| Crystal | System | Method | Remark | Zn 2p BE shift vs. mean Zn BE of the defect-free film [eV] |
|---|---|---|---|---|
| amorphous InGaZnO4 (cooled at 3 K/ps) | Zn atom (neighbours O at 2.02, 2.04, 2.14 and 2.38 Å; H at 1.65 Å; nearest metal Ga at 2.82 Å; 1.65 Å from the defect) at an O vacancy with one H 2.3 Å away (charge -1; as H on metal; the missing O was bonded to 2 In and 1 Ga; the metals nearest to the vacant site are Ga at 1.4 Å, In at 1.8 Å, In at 2.2 Å, Ga at 3.3 Å and Zn at 3.5 Å) | r2SCAN ΔSCF | not checked against measurements; a learned potential made the glass; metals trap two of the electrons, and in HSE06 such forms are almost never as stable as charge +1; without the cell's charged background, about 0.2 eV higher per unit of positive charge | -0.02 |
| amorphous ternary oxide containing indium and zinc in a mole ratio of 1 to 2 | Zn atom (with a share of the trapped electrons; neighbours O at 1.90, 1.93, 1.96 and 2.20 Å; nearest metal Zn at 2.92 Å; 2.23 Å from the defect) at an O vacancy (charge 0; the missing O was bonded to 2 In and 2 Zn; nearest metals Zn at 2.1 Å, Zn at 2.2 Å, In at 2.3 Å, In at 2.6 Å and Zn at 3.3 Å) | r2SCAN ΔSCF | not checked against measurements; a learned potential made the glass | 0.07 |
| amorphous Ga-Zn oxide (Ga:Zn = 1:5) | Zn atom (neighbours O at 1.97, 1.97 and 2.03 Å; H at 1.61 Å; nearest metal Zn at 2.76 Å; 1.61 Å from the defect) at interstitial H (charge -1; as H on metal; nearest metals Zn at 1.6 Å, Zn at 1.7 Å, Ga at 3.3 Å, Zn at 3.4 Å and Zn at 3.5 Å) | LAK ΔSCF on r2SCAN geometries | not checked against measurements; a learned potential made the glass; usually not the lowest form at this charge; includes a lasting rearrangement of the glass; without the cell's charged background, about 0.2 eV higher per unit of positive charge | 0.04 |
| amorphous ternary oxide containing gallium and zinc in a mole ratio of 1 to 2 | Zn atom (neighbours O at 1.92, 1.99, 2.06 and 2.27 Å; nearest metal Ga at 2.84 Å; 2.79 Å from the defect) at interstitial H (charge +1; as a hydroxyl; nearest metals Zn at 2.3 Å, Zn at 2.5 Å, Ga at 2.6 Å, Zn at 2.8 Å and Ga at 2.9 Å) | LAK ΔSCF on r2SCAN geometries | not checked against measurements; a learned potential made the glass; includes a lasting rearrangement of the glass; without the cell's charged background, about 0.2 eV higher per unit of positive charge | 0.55 |